When the (101) face of Ba2La4As3N2 (I4/mmm) (14.3 Å thick film) is calculated with hybrid DFT (HSE06), the calculated E_gap is 0.00 eV.
When GaAl3As3Sb (P3m1) is calculated with DFT-PBEsol (remark: doubtful: the gap is so narrow that the bands may be crossed or inverted), the calculated E_gap is 0.12 eV.
When NiPt3O8 (P-3m1) is calculated with rev-vdW-DF2, the calculated E_gap is 0.58 eV.
We ran DFT-PBEsol on Sc5BiSe4 (Immm) and found that its calculated E_gap is 0.00 eV.
When ZnInAsSe (R3m) is calculated with HISS, the calculated E_gap is 1.30 eV.
We ran HISS on the (100) face of SrMoNiP2 (I-4m2) (7.8 Å thick film) and found that its calculated E_gap is 0.00 eV.
We ran r2SCAN+SOC on the (10-10) face of Sc3Pt4In (R-3m) (6.6 Å thick film) and found that its calculated E_gap is 0.00 eV.
When Ni2AgSb4 (C2/m) is calculated with hybrid DFT (HSE06) (remark: doubtful: it relaxed to a cell whose proportions differ from the given one's by over 8%), the calculated E_gap is 0.00 eV.
We ran HSE12s on the (001) surface of MgLa2 (Cmcm) (5.7 Å film) and found that its calculated E_gap is 0.00 eV.
We ran sX-LDA on the (001) face of Sr2CdO3 (Immm) (10.4 Å thick film) and found that its calculated E_gap is 2.08 eV.
When the (110) face of TaIr4Al5 (P4/mmm) (8.3 Å thick film) is calculated with hybrid DFT (HSE06), the calculated E_gap is 0.00 eV.
When the (0001) surface of Sc4Rh2Ga (R-3m) (14.5 Å film) is calculated with hybrid DFT (HSE06), the calculated E_gap is 0.00 eV.
We ran HISS on La2CoNiO5 (P-1) and found that its calculated E_gap is 3.29 eV.
When the (110) face of MoRh (P4/mmm) (7.7 Å thick film) is calculated with hybrid DFT (HSE06), the calculated E_gap is 0.00 eV. Measurements on bulk MoRh (phase not stated) find a band gap of 0 eV (a metal, no gap).
We ran hybrid DFT (HSE06) on the (110) face of CaNiIn4 (Cmcm) (12.7 Å thick film) and found that its calculated E_gap is 0.00 eV.
We ran HSEsol on Ba2HgSb2 (Cmc21) and found that its calculated E_gap is 0.49 eV.